DFT results

DFT-r2SCAN predicts that MnAuSi₂ (P4/mmm, No. 123) has a calculated band-gap energy of 0.00 eV.
DFT-r2SCAN predicts that TcMn₂B (I4̄, No. 82) has a calculated band-gap energy of 0.00 eV.
r2SCAN+rVV10 gives FeIn2Se3S (P21/m) a calculated band-gap energy of 0.47 eV.
HSE06 with spin-orbit coupling predicts that Hg₂GeSiAs₄ (I4̄, No. 82) has a calculated band-gap energy of 0.00 eV.